Computed values

PBEsol+SOC predicts that Ba1 Mg2 Pt1 in Cmcm has a calculated band gap of 0.0 eV.
DFT-r2SCAN predicts that C1 Hf2 in P-3m1 has a calculated band gap of 0.0 eV.
SCAN gives Fe1 Ru1 Si4 in Pmma (superlattice, 2/2 stacking) a calculated band gap of 0.0 eV.
DFT-HSE06 predicts that Co1 Fe2 Ir7 Ni2 in Cmmm (superlattice, 1/1 stacking) has a calculated band gap of 0.0 eV.
OFR2 predicts that Ir3 Rh3 Sn2 in R-3m (superlattice, 1/1 stacking) has a calculated band gap of 0.0 eV.
HSE12s predicts that AlB2-type YB2 in P6/mmm has a calculated band gap of 0.0 eV. Experimentally, it has a band gap of 0 eV (metallic, no gap).
DFT (LDA) predicts that Pt1 Si2 Ti1 in Cmcm has a calculated band gap of 0.0 eV.
DFT-HSE06 predicts that Cu1 Hf2 Pd1 in P21/m (superlattice, 4/4 stacking) has a calculated band gap of 0.0 eV.
DFT (LDA) predicts that Ti2MoRu4Ag in P4/mmm has a calculated band gap of 0.0 eV.
DFT-PBEsol predicts that Pt2Cu3Ag3 in R-3m (1 + 1 superlattice) has a calculated band gap of 0.0 eV.
SG4 predicts that Al1 Cu1 Pd2 in Pmma (superlattice, 2/2 stacking) has a calculated band gap of 0.0 eV.
DFT-HSE06 predicts that Cs1 P1 Rb1 Sb1 Zn2 in P-3m1 (superlattice, 2/2 stacking) (remark: doubtful: differences from other cells or methods may come from unequal k-meshes, smearings or other settings) has a calculated band gap of 0.4 eV.
DFT-PBEsol predicts that Ba2 Bi1 O6 Sb1 in Cm (superlattice, 2/2 stacking) has a calculated band gap of 0.5 eV.
DFT-PBEsol gives hexagonal lanthanum(III) oxide a calculated band gap of 3.8 eV. Experiment gives La2O3 (P-3m1) a band gap of 6.0 eV.
HISS gives Al1 Ge2 Ni2 Si1 in P1 a calculated band gap of 0.0 eV.
N12-SX gives SnTeSe in P3m1 (1 + 1 superlattice) a calculated band gap of 0.0 eV.